According to r2SCAN+D3(BJ)-ATM, Y3As2Bi in P-3m1 (+1.6% biaxial strain in the (0001) plane) has a density of states within about 0.2 eV of the Fermi level of 0.141 states/eV per atom, an energy relative to the unstrained cell of 5.394 meV/atom and a mean in-plane stress, positive in tension of 1.996 GPa. At the rSCAN level, C15 ZrCo2 shows a density of states within about 0.2 eV of the Fermi level of 1.213 states/eV per atom. According to DFT (PBEsol), Sr2Cu3Ge in R-3m (with the lattice vectors of Sr2Pd3Ge) has a density of states within about 0.2 eV of the Fermi level of 0.416 states/eV per atom. According to DFT (r2SCAN), YNi2Si2 in I4/mmm (-1% biaxial strain parallel to (110)) has a density of states within about 0.2 eV of the Fermi level of 0.567 states/eV per atom, an energy relative to the unstrained cell of 2.347 meV/atom and a mean in-plane stress, positive in tension of -2.494 GPa.